First-principles data

| crystal | symmetry | case | functional | remark | defect formation enthalpy ΔHf [eV] |
|---|---|---|---|---|---|
| ordered Ag2Se0.25Te0.75 | P1, #1 | neutral vacant Ag site (next to 3 Ag and 3 Te), 24-atom host supercell, chemical potentials taken from the elemental phases | r2SCAN+D3(BJ)+SOC | doubtful: it includes the strain energy of another functional's geometry | 0.57 |
| YTlGeBr6 | P312 | neutral Tl interstitial, 27-atom cell, from the pure elements | HSE06 hybrid DFT | - | 1.63 |
| SnZrHf2Se8 | P2/m, #10 | neutral vacant Se site (site 4 of 4), 24-atom host supercell, chemical potentials taken from the elemental phases | rVV10 | - | 3.57 |
| TiMoPd6 | Pmm2 | neutral Pd vacancy (site 3 of 4), 32-atom cell, from the pure elements | optB88-vdW | doubtful: it includes the strain energy of another functional's geometry | 1.65 |
| SnAlSc6 | P4/mmm, #123 | neutral antisite Al on the Sn sublattice, 32-atom host supercell, chemical potentials taken from the elemental phases | MS0 | doubtful: it includes the strain energy of another functional's geometry | 0.78 |
| Ta3SrO6 | R3m, #160 | neutral vacant Ta site, 50-atom host supercell, chemical potentials taken from the elemental phases | PET-MAD-S 1.6 (machine-learned potential) | - | -1.43 |
| AgPt2Se3 | P-3m1, #164 | neutral antisite Se on the Pt sublattice (6-fold site), 36-atom host supercell, chemical potentials taken from the elemental phases | r2SCAN+rVV10 | doubtful: it includes the strain energy of another functional's geometry | 1.14 |
| AlInYN3 | P2_1, #4 | neutral antisite Al on the Y sublattice, 36-atom host supercell, chemical potentials taken from the elemental phases | r2SCAN meta-GGA | - | 1.39 |
| AgAu2Pd9 | P4/mmm, #123 | neutral vacant Pd site (site 4 of 4), 24-atom host supercell, chemical potentials taken from the elemental phases | r2SCAN-L | doubtful: it includes the strain energy of another functional's geometry | 0.93 |
| Cu2Pd9Mg | P4/mmm, #123 | neutral antisite Mg on the Pd sublattice (site 1 of 4), 48-atom host supercell, chemical potentials taken from the elemental phases | r2SCAN meta-GGA | - | -0.83 |
| Cd2CaCs2S4 | C2/m, #12 | neutral Cu interstitial, 36-atom host supercell, chemical potentials taken from the elemental phases | PET-OMat-S+D3(BJ) (machine-learned potential) | - | 1.37 |
| TaTi4Hf3N8 | R-3m, #166 | neutral vacant Ti site (site 1 of 2), 32-atom host supercell, chemical potentials taken from the elemental phases | PET-OMat-S (machine-learned potential) | - | 1.95 |